Simulation summary

formula  space group  case  theory  remark  result
AlN  P6_3mc  cleavage fracture on (11-22) planes, wurtzite structure, a corrugated cut whose sides interlock by 0.31 Å, with Al outermost on one side and N on the other  DFT-r2SCAN  not checked against measurements; this cut was chosen for its relaxed work, and a flat one may break fewer bonds  peak traction (in rigid separation) 60.2 GPa; opening at the peak traction 0.64 Å
KO3Ta  Pm-3m  cleavage fracture on (100) planes, cubic perovskite structure, cut between atomic planes 2.00 Å apart, with K and O outermost on one side and Ta and O on the other  PBEsol on rescaled r2SCAN geometries  not checked against measurements  peak traction (in rigid separation, estimated at r2SCAN's peak opening) 27.1 GPa